Q: What does r2SCAN+rVV10 give for TaP4S5Cl5 (space group P-1, #2)?
A: The energy offset between the first and second valence bands is 0.07 eV.